Calculated properties

crystal; symmetry; case; method; remark; result; measured
orthorhombic Cs4 Mn1 S4; Immm; -; r2SCAN+rVV10; -; enthalpy of formation -1.15 eV per atom; -
MgCr3HfN5; P-1; -; DFT (r2SCAN); -; "ρ 7.35 g/cm³; energy relative to competing phases 4 meV atom⁻¹; E_coh per atom 5.43 eV per atom"; -
triclinic Fe7 K2 O11; P1; -; r2SCAN+U; -; calculated VBM–CBM gap 0.95 eV; -
cuprospinel (copper(II) ferrite); -; -; DFT (r2SCAN); -; enthalpy of formation -1.31 eV per atom; CuFe2O4 (phase not stated): formation enthalpy = -230.69 kcal/mol (single crystal, 298 K)
tetragonal Mg1 O4 Tl2; P4122; gap: HSE06, wavelength: 808, thickness: 500; r2SCAN with independent particles and HSE06's gap, where absorption reaches 1 per μm; 0.53 eV above the gap; optical absorption edge taken at α = 1 μm⁻¹ 1.63 eV; -
hexagonal Mg1 O2 Ti1; P63/mmc; -; r2SCANh; -; "calculated min. direct gap 2.16 eV; ρ 4.67 g/cm³; energy relative to competing phases 49 meV atom⁻¹"; -
orthorhombic Na2 Np1 O4; Cmmm; -; DFT (r2SCAN); -; "G 28 GPa; Young's modulus of elasticity 69 GPa"; -
rhombohedral Os3 Re1 Th2; R-3m; -; DFT (r2SCAN); -; enthalpy of formation -0.25 eV per atom; -
rhombohedral Ag1 B1 S2; R3; -; HSEsol; -; magnetic moment per atom 0.00 Bohr magnetons per atom; -
hexagonal Ru1 Sn2 Zr6; P-6; -; DFT (r2SCAN); -; magnetic moment per atom 0.00 Bohr magnetons per atom; -
orthorhombic Bi2 Cu1 Li1 S4; Cmcm; -; r2SCAN+rVV10; -; enthalpy of formation -0.54 eV per atom; -
orthorhombic germanium difluoride; P212121; -; r2SCAN+rVV10; -; "G 12 GPa; Young's modulus of elasticity 29 GPa"; -
orthorhombic lithium tetrafluoroberyllate; Pnma; -; hybrid DFT (HSE06); -; calculated min. direct gap 11.02 eV; -
rhombohedral Rb1 Sc1 Se2; R-3m; -; r2SCAN+rVV10; -; "ρ 4.42 g/cm³; energy relative to competing phases -64 meV atom⁻¹; E_coh per atom 4.48 eV per atom"; -
orthorhombic Br6 Ca2 In1 K1; Amm2; -; hybrid DFT (HSE06); -; calculated VBM–CBM gap 4.27 eV; -
monoclinic K4 O3 Pb1; P21; -; DFT-PBEsol; -; ρ 3.67 g/cm³; -